Simulation summary

* bare β-Si3N4(0001), surface Si atom (bonded to 3 N, and to C of the adsorbate; 0.1 Å below the adsorbate-free surface's top heavy atom) beside reacted SiMe3Cl (split into C3H8Si (on N and Si), H (on N) and Cl (on Si)), coverage 0.67 per nm²: r²SCAN+rVV10 (remark: the surface is metastable, as it has a lower form; other products may be lower) shortest bond length Si-N 1.63 Å, longest bond length Si-N 1.87 Å, bond length Si-C (to the adsorbate) 1.86 Å
* non-crystalline InGaZnO4 carrying 6.9 OH per nm² of surface, Si atom (in C6H18N3Si; bonded to 3 N, and to O of the surface) of reacted SiH(NMe2)3 (split into C6H18N3Si (on O) and H (on Ga)), coverage 0.86 per nm²: r²SCAN+rVV10 (remark: one small patch, and a learned potential made the glass; the surface is metastable, as it has a lower form; other products may be lower) shortest bond length Si-N 1.70 Å, longest bond length Si-N 1.76 Å, bond length Si-O (to the surface) 1.65 Å, height above the adsorbate-free surface's top heavy atom 1.1 Å